First-principles data

transition-state theory on rev-vdW-DF2//r2SCAN+rVV10 run on bare Ru(0001), reaction HfI4 → HfI3* + I* at a full inhibitor layer of butanethiol (bound by BuSH → C4H9S* + ½ H2; 5.7 per nm²), less one molecule per cell,, 1.57 nm² cell, gas at 10 Pa (remark: not checked against measurements; from a constrained structure, not a true saddle; the final products' energy is unknown; the top may be a constrained point on the way into the layer; with estimated vibrations) finished: lg(r_net / s⁻¹) per site, competing pathways excluded, T = 150 °C = -31.3, lg(r_net / s⁻¹) per site, competing pathways excluded, T = 250 °C = -25.6, lg(r_net / s⁻¹) per site, competing pathways excluded, T = 350 °C = -21.7
transition-state theory on HSE06-D3(BJ)//r2SCAN+rVV10 run on NH2-covered SiO2(101) in the α-cristobalite phase with an areal density of 4.9 NH2/nm², reaction N-H* + HfCl4 → N-HfCl3* + HCl, 1.63 nm² cell, gas at 10 Pa (remark: r2SCAN+rVV10 missed its lab check on sticking probabilities; the slab has a lower form; the surface is metastable, as it has a lower form) finished: lg(r_net / s⁻¹) per site, competing pathways excluded, T = 150 °C = -1.1, lg(r_net / s⁻¹) per site, competing pathways excluded, T = 250 °C = 1.3, lg(r_net / s⁻¹) per site, competing pathways excluded, T = 350 °C = 2.7, lg(r_net / s⁻¹) per site, competing pathways excluded, T = 450 °C = 2.4